Simulation summary

[LDA] La5Si3 (10-12) (P6_3/mcm, No. 193): surface formation energy = 0.89 J/m^2
[r2SCAN+rVV10] SrAg2Bi2 (110) (P4/nmm, No. 129): surface formation energy = 0.66 J/m^2
[r2SCAN] BaTi4O9 (012) (Pmmn, No. 59): surface formation energy = 0.82 J/m^2
[r2SCAN] theta-CuAl2 (321) (I4/mcm, No. 140): surface formation energy = 1.28 J/m^2
[r2SCAN] TaNb6In (Pm-3), (321) surface: surface formation energy = 2.45 J/m^2
[r2SCAN] Cu2ZnSnTe3Se (021) (Cm, No. 8): surface formation energy = 0.36 J/m^2
[r2SCAN] BaCa7Ta12O38 (11-20) (R3, No. 146): surface formation energy = 0.98 J/m^2
[r2SCAN] Ba8Zn15SnO24 (100) (Fmm2, No. 42): surface formation energy = 0.72 J/m^2
[r2SCAN] ZrMoO4 (010) (P2/c, No. 13): surface formation energy = 1.31 J/m^2
[r2SCAN+rVV10] SrCdSbH (02-21) (P3m1, No. 156): surface formation energy = 0.70 J/m^2
[PBEsol] TiRhSn (331) (F-43m, No. 216): surface formation energy = 1.37 J/m^2
[r2SCAN] CaPd2Ag (I4/mmm), (116) surface: surface formation energy = 1.03 J/m^2
[r2SCAN] Zr15GeO32 (101) (P1, No. 1): surface formation energy = 1.35 J/m^2
[r2SCAN] CaCu2Ge2 (I4/mmm), (102) surface: surface formation energy = 1.03 J/m^2
[r2SCAN+rVV10] CaHf3N4 (100) (I4/mmm, No. 139): surface formation energy = 1.58 J/m^2
[r2SCAN] Os2Zn2B (Cmcm), (010) surface: surface formation energy = 1.23 J/m^2
[r2SCAN+rVV10] HgSb2 (110) (I4_122, No. 98): surface formation energy = 0.34 J/m^2
[r2SCAN] BaIn2 (Imma), (112) surface: surface formation energy = 0.62 J/m^2
[r2SCAN+rVV10] Hg2In2S (R-3m), (11-26) surface: surface formation energy = 0.54 J/m^2
[r2SCAN] ThNi2P2 (112) (P4/nmm, No. 129), ISPIN = 1: surface formation energy = 1.23 J/m^2
[r2SCAN+rVV10] β-K2SO4-type Tl2SeO4 (101) (remark: perhaps lowered by a distortion): surface formation energy = 0.23 J/m^2
[r2SCAN] Zr2AuBe2 (301) (P4/mbm, No. 127): surface formation energy = 2.19 J/m^2
[r2SCAN] Sc6CN2 (20-1) (C2/m, No. 12): surface formation energy = 1.42 J/m^2
[r2SCAN] HfNbC2 (P4/mmm), (001) surface: surface formation energy = 1.76 J/m^2
[r2SCAN] Tm4PtGe3 (Pmm2), (112) surface: surface formation energy = 1.24 J/m^2
[r2SCAN+rVV10] ordered Cd0.75Zn0.25S (331) (P-43m, No. 215): surface formation energy = 0.74 J/m^2
[r2SCAN] RbInMo6Se6 (11-20) (P-6, No. 174): surface formation energy = 0.18 J/m^2
[r2SCAN] ordered LaTe0.25S0.75 (10-11) (P6_3/mmc, No. 194): surface formation energy = 0.87 J/m^2
[r2SCAN+rVV10] Bi4InS7 (101) (Cm, No. 8): surface formation energy = 0.29 J/m^2
[r2SCAN] triclinic Ag2Mo2O7 (010): surface formation energy = 0.29 J/m^2
[r2SCAN+rVV10] Hg2InBi5 (11-1) (Cm, No. 8) (remark: perhaps lowered by a distortion): surface formation energy = 0.44 J/m^2
[r2SCAN+D4] Ho3AlC3 (Pmma), (101) surface: surface formation energy = 1.48 J/m^2